SrBa$_{3}$H$_{6}$N$_{2}$Se$_{12}$ in P$\bar{6}$ was studied in PBE+D3(BJ) (remark: doubtful: it includes the strain energy of another functional's geometry), where its energy of mixing from Ba2H3NSe6 and Sr2H3NSe6 in the P-62m structure equals 2.052 meV/atom.